Simulation summary

optB86b-vdW run on two-layer ZrSSe on PtSe2 heterostructure in the AbC AcB stacking, with Se-Zr-S sequence from the bottom in the top layer, sites lettered from the bottom, anions in capitals, strained to a common lattice (remark: not checked against measurements) finished: VBM energy with the top-side vacuum level set to zero = -5.595 eV, EC − E_vac,top = -5.313 eV